Computed values

According to LDA, WC-type niobium mononitride has an average DOS within approximately ±0.2 eV of the Fermi level of 0.121 states/eV per atom. According to r2SCAN, the (100) surface of LiSbTe2 (P-421m) (11.0 Å film) (remark: doubtful: the cell's symmetry or starting geometry may have kept it from a lower structure) has a theoretical energy band gap of 0.3 eV. According to PBEsol, As substituting for Ge (site 1 of 3) in BaGe5 (Imma) (10% As) has an average DOS within approximately ±0.4 eV of the Fermi level of 0.324 states/eV per atom. According to rev-vdW-DF2, orthorhombic chromium sulfur bromide (Pmmn) has a ΔHf of -0.9 eV/atom. According to r2SCAN, HfZrTi2N4 (C2/m) has an average DOS within approximately ±0.4 eV of the Fermi level of 0.392 states/eV per atom. According to MACE-MPA-0 (machine-learned potential), the (010) surface of CdSb (Pbca) (4.1 Å film) has an E_surf of 0.3 J/m2. According to AM05, a C_As center (site 3 of 3) in rhombohedral Al₅As₃PSb (R3m) (1 in 12) (remark: doubtful) has a net spin magnetisation per cell of 0.004 μ_B and a largest local spin magnetic moment μ_spin of 0.001 μ_B. At the PBE level, a Ga_Si center in C40 tantalum disilicide (5.56% Ga) shows an average DOS within approximately ±0.4 eV of the Fermi level of 0.289 states/eV per atom. At the PBEsol level, a (0001)-oriented alpha-quartz silicon dioxide surface (P3₁21) (5.5 Å film) (remark: doubtful: it includes the strain energy of another functional's geometry) shows an E_surf of 2.3 J/m2. When SiO2 (quartz, P3121) is measured, the mean surface energy is 0.78 J/m² (powder). According to LDA, monoclinic CdMgSeTe₃Zn₂ (Pm) has a me* of 0.08 m_e. According to optB88-vdW, a (112̄0)-oriented rhombohedral BiHfSbSr surface (R3m) (6.4 Å film) (remark: doubtful: it includes the strain energy of another functional's geometry) has an E_surf of 0.9 J/m2. According to r2SCAN, an As_Al× center (next to 4 As) in trigonal Al₃As₂BP₂ (P3m1) (32-atom cell, from the pure elements) (remark: doubtful) has a defect formation energy of 2.6 eV. According to PBEsol, tetragonal potassium tetrabromopalladate (P4/mmm) (remark: doubtful) has a hole eff. mass (directional harmonic avg.) of 3.336 m_e. At the PBE level, a (112̄0)-oriented trigonal CdMgO₃Zn surface (P3m1) (10.1 Å film) shows an ionization energy of 5.6 eV. According to HSE06@PBE, a (110)-oriented rock-salt lithium chloride surface (3.6 Å film) has an ionization energy of 8.0 eV. At the PBE level, tetragonal ordered Ta₀.₅Nb₀.₅C (P4/mmm) (remark: doubtful) shows an average DOS within approximately ±0.4 eV of the Fermi level of 0.344 states/eV per atom. At the r2SCAN level, Sr4AlGa3Ge4 (P-6m2) (remark: doubtful: the k-mesh, or the interpolation on it, may be too coarse) shows a cell parameter a of 8.562 Å, a cell length c of 4.725 Å, a mean separation ⟨d⟩ between aluminum and its 3 closest neighbors of 2.472 Å and a mean separation ⟨d⟩ between gallium and its 3 closest neighbors of 2.472 Å. According to r2SCAN, a (11-20) film of AlBN2 (about 7 Å thick (on the ordered crystal's own axes)) has an ionization energy of 5.1 eV. At the LDA level, a Mn_Si center (site 1 of 3) in trigonal CGe₄Si₃ (P3m1) (16.7% Mn) shows an average DOS within approximately ±0.4 eV of the Fermi level of 0.492 states/eV per atom, a net spin magnetisation per cell of 0.001 μ_B, a largest local spin magnetic moment μ_spin of 0.001 μ_B and a spin polarisation near the Fermi level of -10.01 %. At the PBE+D3(BJ) level, a two-dimensional structure of rhombohedral ordered In₀.₅Ga₀.₅Se (R3m) (4 layers) shows a mean NN distance of 2.572 Å, a thickness d from the bottommost to the topmost atom of 29.56 Å and an average layer-to-layer distance of 8.147 Å. At the r2SCAN+SOC level, a (110)-oriented cubic Al₂OsRh surface (Fm3̄m) (12.7 Å film) shows a work function of 4.9 eV. At the PBE level, a Pb_Bi center (site 2 of 2) in a sheet of Bi₂InS₂SbTe₄ (1 in 4) (remark: doubtful: the moment doesn't fit the electron count, so bands are partly filled on this k-mesh) shows a net spin magnetisation per cell of 0.868 μ_B and a largest local spin magnetic moment μ_spin of 0.053 μ_B. According to LDA, orthorhombic BiCa₈O₂Sb₃ (Amm2) has a me* of 0.18 m_e. At the PBE level, a v_C× center (site 2 of 2) in rhombohedral C₃NZr₄ (R3̄m) (32-atom cell) shows an average DOS within approximately ±0.4 eV of the Fermi level of 0.240 states/eV per atom.